Calculated properties

| Formula | Symmetry | System | Functional | Density of states within about 0.2 eV of the Fermi level [states/eV per atom] | Spin polarisation near the Fermi level [%] | Largest spin moment on one atom [μB] |
|---|---|---|---|---|---|---|
| FeRuBi2O6 | R3, No. 146 | (0001) biaxial strain, ε = +3% | AM05 | 0.563 | 34.19 | 3.425 |